[ωB97X-D3(BJ)] the transition state of the gas-phase ligand exchange NbH2F3 + AlH3 → NbH3F2 + AlH2F, singlet path: breaking Nb–F bond length = 1.93 Å, breaking-bond Nb-F MBO = 0.73, breaking Al–H bond length = 1.73 Å, breaking-bond Al-H MBO = 0.43, Nb···H separation in the nascent bond = 1.90 Å, MBO of the forming Nb–H bond = 0.51
[rev-vdW-DF2//r²SCAN+rVV10] a-SiO2 with 4.1 OH/nm², reaction O-H* + O-Mn(C5H5)* → (O)2Mn* + CpH (later ligand exchange; following O-H* + MnCp2 → O-Mn(C5H5)* + CpH; the grafted Mn is bonded to one O and one OH of the surface), surface supercell of 1.45 nm² (remark: r2SCAN+rVV10 missed its lab check on barriers; one patch of a glass that a learned potential made): E_a = 0.53 eV, activation energy of the reverse reaction starting from the adsorbed products = 0.58 eV, overall activation energy, largest rise from any state to a later one, with desorption included = 1.12 eV
[HSE06-D3(BJ)//r²SCAN+rVV10] Si(111), with one H on each top Si atom, etch step (*Si)3SiBr + HCl(g) → (*Si)2SiBrCl + *SiH (HCl breaking the Si-Si back bond), 1.15 nm² cell (remark: r2SCAN+rVV10 missed its lab check on barriers; a higher saddle may lie on the way; a lower path may exist; other bonds change too): forward barrier from the adsorbed state = 2.20 eV, E(TS) − E(separated reactants) = 1.98 eV, E_a,rev (from an intermediate) = 1.89 eV
[HSE06 ΔSCF on r²SCAN geometries] monoclinic ZrO2, calcium-chlorine pair (CaZr–ClO), charge -1, on the O site with 3 Zr at 2.05 to 2.16 Å, atom: Zr with 6 O at 2.07 to 2.21 Å and 1 Cl at 2.46 Å, 2.5 Å from the defect (remark: such values missed their lab check, which had only other elements): Zr 3d XPS chemical shift relative to the defect-free host = -0.23 eV
[binary-encounter-Bethe (BEB) theory on G0W0 levels//ωB97X-D3(BJ)] gaseous MoCl5(thf), name: pentachloro(tetrahydrofuran)molybdenum (remark: not checked against measurements): total electron-impact ionization cross section Q_ion(70 eV) = 35.3 Å², total electron-impact ionization cross section Q_ion(100 eV) = 34.1 Å², total electron-impact ionization cross section Q_ion(200 eV) = 26.7 Å², total electron-impact ionization cross section Q_ion(500 eV) = 15.5 Å², total electron-impact ionization cross section Q_ion(1000 eV) = 9.32 Å²
[r2SCAN] amorphous ternary oxide containing gallium and zinc in a mole ratio of 2 to 1, Zn atom (bonded to 4 O; to 5 O without the defect; 2.11 Å from the defect) at an O vacancy (charge +2; the missing O was bonded to 2 Ga and 1 Zn; nearest metals Ga at 2.1 Å, Zn at 2.1 Å, Ga at 2.5 Å, Zn at 2.8 Å and Ga at 3.1 Å) (remark: not checked against measurements; a learned potential made the glass; includes a lasting rearrangement of the glass; without the cell's charged background, about 0.2 eV higher per unit of positive charge; with the core hole its sign may differ): Zn 1s binding energy shift without final-state effects, relative to the Zn average in the defect-free film = 0.45 eV, initial-state Zn 1s core-level shift (CLS) from the same atom's binding energy in the pristine structure = 0.26 eV
[r²SCAN+rVV10] Co(0001) with 1.2 F per nm² on its terrace, etch step *Co + *F → CoF(g) (the Co is an adatom, and takes F from the terrace), 0.84 nm² cell (remark: not checked against measurements): energy of reaction to the adsorbed products, desorption energy not included = 0.01 eV
[HSE06 on r²SCAN geometries] amorphous Ga-Zn oxide (Ga:Zn = 1:1), O atom (bonded to 1 Ga and 2 Zn at 1.88 to 1.92 Å), defect-free, quenched sample 6 (remark: such values missed their lab check; a learned potential made the glass): C_Q (e²qQ/h) of ¹⁷O = 4.41 MHz
[RPBE//r²SCAN+rVV10] I-adsorbed Ir(100) (θ = 0.9 I/nm², initially adsorbate-free surface), reaction 1/2 I2(g) → I(surface), cell area 1.18 nm² (remark: r2SCAN+rVV10 missed its lab check): mean ΔE_rxn from zero up to this coverage = -1.80 eV
[r2SCAN] amorphous In-Ga oxide (In:Ga = 1:2), O atom (bonded to 1 In and 2 Ga; 3.16 Å from the defect) (the lower in coupling of 2 such) at interstitial H (charge +1; as a hydroxyl; nearest metals Ga at 2.5 Å, In at 2.9 Å, In at 2.9 Å, Ga at 3.0 Å and Ga at 3.2 Å) (remark: such values missed their lab check; a learned potential made the glass; the structure isn't a minimum in HSE06; the sign means little, as η is near 1): C_Q (e²qQ/h) of ¹⁷O = -4.53 MHz, EFG tensor asymmetry = 1
[transition-state theory on r²SCAN+rVV10] a-InGaZnO4, reaction Zn-O + NH3 → Zn-NH2 + H-O of one molecule with one Zn-O bond, single representative site, bond length 1.97 Å, nearest neighbors 5 O for the attacked Zn and 1 Zn and 3 In for the leaving O, whose other bonds lie at 92°, 115° and 139° to the breaking bond (remark: not checked against measurements; a learned potential made the glass; other bonds change too; includes the molecule's move from another atom, where it may react more easily; the attacked bond doesn't fully break; no tunnelling or back reaction): common logarithm of the preexponential factor A in s⁻¹ (T = 25 °C, zero-point contribution included) = 13.6, common logarithm of the preexponential factor A in s⁻¹ (T = 400 °C, zero-point contribution included) = 13.4, common logarithm of the preexponential factor A in s⁻¹ (T = 900 °C, zero-point contribution included) = 13.3
[RPBE ΔSCF on r²SCAN+rVV10 geometries] bare Ta(110), F atom (in C4F2; bonded to C; F-C 1.35 Å) of reacted hexafluorobutadiene (split into 4 × F (on Ta) and C4F2 (on Ta)), coverage 0.81 per nm² (remark: its lab check passed, but had no case like this; other products may be lower): F 1s core-level binding energy relative to E_F (calibrated against one experimental peak) = 685.91 eV
[rev-vdW-DF2] pristine Pt(111), ordered monolayer of the carboxylic acid C7HF5O2 (R-COOH → RCOO* + ½ H2, R = pentafluorophenyl), Γ = 3 molecules nm⁻², 1/cell (remark: this kind of calculation missed its lab check; such tilts were far too large): tail tilt angle θ from the surface normal = 5 °
[r²SCAN ΔSCF on r²SCAN+rVV10 geometries] (-111) face of monoclinic-phase HfO2 hydroxylated to 2.3 terminal and 2.3 bridging OH nm⁻² with 2.3 coadsorbed H2O nm⁻², surface O atom (bonded to 2 H and Hf; donating an H bond to F; 0.2 Å below the adsorbate-free surface's top heavy atom) beside reacted hexafluorobutadiene (split into F (on Hf) and C4F5 (on O)), θ = 0.76 nm⁻² (remark: its lab check passed, but had no case like this; other products may be lower): O 1s core ionization energy (relative to the vacuum level of the surface with no adsorbate, calibrated using one experimental peak) = 538.90 eV, O 1s CLS relative to the substrate component = 4.17 eV, initial-state term of ΔE_B(O 1s) relative to the substrate line = 2.22 eV, screening component of the substrate-referenced oxygen 1s binding-energy shift = 1.95 eV
[PBEsol ΔSCF on r²SCAN+rVV10 geometries] clean (10-10) surface of AlN, surface N atom (bonded to 3 Al, and to C of the adsorbate; level with the adsorbate-free surface's top heavy atom) beside reacted W(CO)6 (split into C6O5W (on Al and N) and O (on Al)), θ = 1.08 nm⁻² (remark: its lab check passed, but had no case like this; other products may be lower): N 1s core ionization energy (relative to the vacuum level of the surface with no adsorbate, calibrated using one experimental peak) = 402.81 eV, N 1s CLS relative to the substrate component = 1.45 eV
[a collision-limit estimate on CCSD(T)//PBE0-D3(BJ) with Lindemann falloff] gas-phase reaction CH2CCHNCH2 → CH2CCH + CH2N (remark: not checked against measurements): log10(k_max / s⁻¹) at 300 °C in 100 Pa N2, with k_max an upper bound on the rate constant = -6.0
[PBEsol on r²SCAN geometries] Ta2N in P-31m, vanadium diffusion via vacancies, substitutional on the Ta site, paired with a Ta vacancy, chemical potentials limited by the elemental phases or spontaneous vacancy formation, competing compounds neglected (remark: the same calculation in r2SCAN missed its lab check; diffusion in real samples may be far faster): Q with thermal equilibrium vacancies (Ta-rich limit) = 6.16 eV, Q with thermal equilibrium vacancies (N-rich limit) = 4.57 eV
[r²SCAN+rVV10] 3/4-ML Cl-covered GaN(0001) (ML = one Cl per top Ga), reaction Ga(NMe2)* + Cl* + HNMe2(g) → Ga(NMe2)2* + HCl(g) at a top Ga atom (originally bonded to 3 N and 2 Cl), cell area 1.05 nm² (remark: not checked against measurements; a state may be metastable; the polar slab has an unscreened field): reaction energy of ligand uptake = 2.16 eV
[r²SCAN+rVV10] hydroxylated bixbyite Y2O3(111), with 3.1 bridging OH per nm², surface Y atom (bonded to 5 O, and to O of the adsorbate; 1.5 Å below the adsorbate-free surface's top heavy atom; one of 3 alike) beside the adsorbed product of the step OH* + MeSO3H → O3SMe* + H2O, coverage 0.52 per nm² (remark: the product may have lower forms): shortest Y–O bond = 2.23 Å, longest Y-O bond distance = 2.28 Å, d(Y–O_ads) = 2.43 Å
[TASK] H_i close to the Ge(001)–GeO2 boundary, 0.3 Å deep in the amorphous GeO2 measured from interface #2, number of O bonds 1 for charge +1 e and 1 for charge -1 e (remark: one site in one model; includes a wider rearrangement of the stack; the H stays a proton, with its electrons on the stack's own atoms; the same calculation in HSE06 missed its lab check): thermodynamic transition level ε(+1/-1) relative to the Ge valence band maximum = 0.55 eV
[RPBE] diffusion of the pair of substitutional Ti and a vacancy on Al sites along the (112)[1-10] symmetric tilt grain boundary in θ-CuAl2 (remark: not checked against measurements; the defect's lowest form includes an antisite, and might come apart; a path might leave an antisite behind; a lower path may exist): migration energy along [1-10] = 1.75 eV, migration energy along [11-1] = 1.75 eV, migration barrier along the easiest direction, referenced to bulk = 0.42 eV, migration barrier in the easiest direction minus the bulk's, plus the segregation energy = -0.10 eV
[PBEsol] Al diffusion along the Σ7 (21-30)[0001] symmetric tilt grain boundary in hcp Ru (remark: the same calculation in r2SCAN missed its lab check): energy penalty for substitutional occupancy by Al relative to its most stable state there = 0.00 eV, energy of the Al_Ru–v_Ru pair above the most favourable Al configuration there = 0.96 eV, energy of interstitial or interstitialcy Al above the most favourable Al configuration there = 1.51 eV
[rev-vdW-DF2//r²SCAN+rVV10] 5-fold site on the ScF3(100) surface, reaction Sc(NMe2)3* → Sc vacancy + Sc(NMe2)3(g) at a top Sc atom (originally bonded to 5 F), cell area 1.62 nm² (remark: not checked against measurements; a state may be metastable; includes a rearrangement of the surface; the vacancy's form may be peculiar to r2SCAN+rVV10): etch product desorption energy = 4.76 eV
[HSE06] H at an interstitial site in amorphous In-Sn oxide (In:Sn = 9:1 at. ratio), simulation cell of 153 atoms, sample ID 1, Fermi level at the conduction band bottom, energies vs. ½H2 (remark: a learned potential made the glass; not checked against measurements; includes a lasting rearrangement of the glass): energy of formation at the most favourable site as a hydroxyl group with two neighbouring trapped electrons (charge -1) = 0.68 eV